formula & space group & case & theory & remark & result \\
\hline
bixbyite In2O3 & Ia-3 & Se on O's site, charge +1, spin 1/2, about C1 symmetry, nucleus: In with 5 O at 2.09 to 2.24 Å and 1 Se at 2.90 Å, 2.9 Å from the atom with the most spin & HSE06 hybrid DFT & this charge is never the stable one & Voronoi atomic spin population ρ 0.033 electrons; PAW-sphere s spin population of the atom 0.002 electrons; site-projected net spin of p character (PAW sphere) 0.006 electrons; Nd↑ − Nd↓ in the atom's PAW sphere 0.007 electrons \\
(101)-oriented alpha-cristobalite SiO2 with 4.9 Q3 Si-OH surface sites per nm² & - & band of the O-H stretch of OH bonded to Si (one mode per cell) at the reacting site before the step Ga-O-H* + HfCl4 → Ga-O-HfCl3* + HCl (earlier: GaMe3 binds at O-H and loses Me as CH4, then H2O replaces the grafted group's Me with OH, releasing CH4 (twice)), 1.6 nm² surface cell & r2SCAN+rVV10 & not checked against measurements & IR intensity per cell with the field normal to the surface 4.8 km/mol \\
solid Ga(hfac)(Me)2 & - & hypothetical I41/a molecular crystal with the packing of its In counterpart, primitive cell with Z = 8, disorder represented by an ordered model & r2SCAN-D4//rev-vdW-DF2 & the same calculation in rev-vdW-DF2 missed its lab check on differences between like compounds & subl. enthalpy (298 K) 65.0 kJ mol⁻¹ \\
(0001) surface of β-Si3N4 terminated by NH2 (6.0 nm⁻²) and NH (6.0 nm⁻²) & - & etch step (*N)2(*NH)Si(OCH3) + HF(g) → (*N)2SiF(OCH3)···*NH2 (HF adding across the Si-N back bond (to *NH)), cell area 1.50 nm² & rev-vdW-DF2//r2SCAN+rVV10 & r2SCAN+rVV10 missed its lab check on barriers & energy barrier from the adsorbed reactants to the transition state 1.42 eV \\
initially bare amorphous Al2O3, after adsorbing 7.2 HCl per nm² & - & 1.11 nm² cell & HSE06//r2SCAN+rVV10 & a rebuilt layer, which a real surface needn't reach; one patch of a glass that a learned potential made & local LUMO energy in the slab's upper half (vacuum level as zero) -2.96 eV \\
bare Al(111) & - & surface Al atom (bonded to 8 Al, and to O of the adsorbate; level with the adsorbate-free surface's top heavy atom) beside reacted W(CO)6 (split into C6O5W (on Al) and O (on Al)), coverage 0.91 per nm² & r2SCAN+rVV10 & other products may be lower & min. Al-Al bond distance 2.78 Å; max. Al-Al bond distance 2.89 Å; substrate–adsorbate bond distance d(Al–O) 1.83 Å \\
interstitial H in amorphous In-Sn-O with an In/Sn atomic ratio of 1/1 & - & mean value over the sites & HISS + transition-state theory with r2SCAN prefactors & a learned potential made the glass; not checked against measurements; in r2SCAN it would probably ionise first at some sites; a larger cell would probably lower r2SCAN's barrier at some sites & log10(k/s⁻¹) of the lowest-barrier metal-to-metal H hop at 100 °C, q = -1 1.3; log10(k/s⁻¹) of the lowest-barrier metal-to-metal H hop at 250 °C, q = -1 4.7; log10(k/s⁻¹) of the lowest-barrier metal-to-metal H hop at 400 °C, q = -1 6.6 \\
reaction AlH2(EtCp)* → AlH2* + (EtCp)* on Al/Ru-terminated RuAl(110) & - & - & harmonic transition-state theory on rev-vdW-DF2 & this method missed its lab check on barriers; close to its periodic image, so may depend on the cell's size; the barrier may be too low, as DFT didn't follow the whole path & base-10 logarithm of the per-site reverse rate constant in s⁻¹ at 300 °C and unit coverages 2.8; log10 γ at 300 °C, γ = reaction probability per gas-surface collision 0.0 \\
InGaZnO4 & - & recoil event initiated on the oxygen sublattice, layered Ga/Zn-ordered phase, axes b < a < c, first shell 3 In and 1 Zn, N = 182, 0 K, initial velocity ~3° off [-100], 30° from the nearest neighbour bond, In atom 1.9 Å along the track at 1.1 Å impact parameter, one trajectory, recoil energy 17.2 eV & r2SCAN molecular dynamics & may be off, as a trajectory didn't conserve energy well & shortest In-In interatomic distance in the supercell during the trajectory 2.96 Å; shortest In-O interatomic distance in the supercell during the trajectory 1.49 Å; shortest In-Zn interatomic distance in the supercell during the trajectory 2.87 Å; shortest O-O interatomic distance in the supercell during the trajectory 1.29 Å; shortest O-Zn interatomic distance in the supercell during the trajectory 1.56 Å; shortest Zn-Zn interatomic distance in the supercell during the trajectory 2.64 Å \\
a-InGaZnO (In:Ga:Zn = 1:3:6) & - & Ga atom (bonded to 5 O at 1.87 to 2.01 Å), pristine structure from quench run 7 & LAK on r2SCAN geometries & such values missed their lab check; a learned potential made the glass & ⁷¹Ga QCC (C_Q) -7.9 MHz \\
AlH(CH3) adsorbed on Al-terminated Al3Ta(110) precovered with 5.7 I per nm² & - & 1.4 nm² cell & rev-vdW-DF2 & the layer rearranges into a higher form than its reference, and a lower one may exist; an adsorbed state may be short-lived & Bader net charge Q_ads 0.35 e; change in work function due to adsorption -0.16 eV; wavenumber of the stiffest harmonic adsorbate mode 3008 cm^-1 \\
monoclinic Ga2O3 & - & bismuth substituting for gallium (Bi_Ga), 6-coordinate Ga site, mean Ga–O bond length 2.00 Å, spin-only moments 1 μB (charge +1) and 0 μB (charge 0) & r2SCAN meta-GGA & such barriers missed their lab check, and real ones can be far lower & classical activation energy for electron capture at charge +1, from the CC diagram 0.20 eV; non-radiative electron-capture barrier by Marcus theory, starting from charge state +1 0.21 eV \\